With PBE+D3(BJ), we obtain for Be3 Mg1 O4 [I-42m, no. 121] (-1.5% biaxial strain in the (100) plane) a calculated Eg of 5.97 eV.
With DFT (LDA), we obtain for Si4 Ta1 Ti1 [Amm2, no. 38] (+0.75% biaxial strain in the (001) plane) a V/N of 14.1 A^3/atom.
With DFT (PBE), we obtain for a two-dimensional structure of Al1 Cl2 Fe1 O2 (remark: not the ground state; doubtful) a work function of 6.49 eV.
Calculations on Mn1 S8 Ta4 [P6_3/mmc, no. 194] with DFT (PBE) yield a lattice parameter along the a axis of 6.683 Å, a lattice parameter c of 12.48 Å, a D_calc of 7.121 g/cm3, an average nearest-neighbor distance ⟨dNN⟩ of 2.481 Å, a minimum first-shell coordination distance d_min of S of 2.457 Å and a d_max from S to its first coordination shell of 2.499 Å.
Calculations on Al2 As1 In4 Sb5 [P3m1, no. 156] with DFT (r2SCAN) yield a V/N of 32.1 A^3/atom.
With DFT (PBEsol), we obtain for F1 Li2 [P-3m1, no. 164] (-0.8% uniaxial strain along [11-20]) a lattice parameter along the a axis of 2.853 Å, a lattice parameter c of 5.020 Å, a D_calc of 1.552 g/cm3, an average nearest-neighbor distance ⟨dNN⟩ of 2.010 Å, a minimum first-shell coordination distance d_min of Li of 2.010 Å and a d_max from Li to its first coordination shell of 2.024 Å.
With DFT (PBE), we obtain for In4 P2 Sr1 [R-3m, no. 166] (on the lattice of Li4SrP2) a N(E) within ~0.2 eV of EF of 0.691 states/eV per atom.
With rev-vdW-DF2, we obtain for Cu1 Ge2 Sn1 Te5 [P3m1, no. 156] a D_calc of 6.638 g/cm3, an average nearest-neighbor distance ⟨dNN⟩ of 2.857 Å, a lattice parameter along the a axis of 4.150 Å, a lattice parameter c of 16.20 Å and an average of the 3 shortest interatomic distances from the Cu site of 2.706 Å.
With DFT (PBEsol), we obtain for Ba1 O2 S1 V1 [P4/mmm, no. 123] an E_form of -2.04 eV/atom.
With DFT (LDA), we obtain for Cu4InGa3O8 [C2/m] (remark: doubtful) a hole effective mass (harmonic mean over directions) of 3.009 m_e.
With DFT (PBE), we obtain for Mg2 O6 V1 Y1 [Cc, no. 9] an E_form of -2.71 eV/atom.
Calculations on Au3 Cu1 Pd1 [P3m1, no. 156] with rev-vdW-DF2 yield a N(E) within ~0.2 eV of EF of 0.338 states/eV per atom.